Simulation summary

tetragonal Li2ZnSnO4 [I-4m2], (100) slab / PET-MAD / machine learning force field (MLFF) energy of nondissociative NH3 adsorption at MLFF-relaxed geometries: -0.88 eV
Sc5Ge2 [C2/c], (111) surface / PET-MAD / machine learning force field (MLFF) energy of nondissociative NH3 adsorption at MLFF-relaxed geometries: -1.22 eV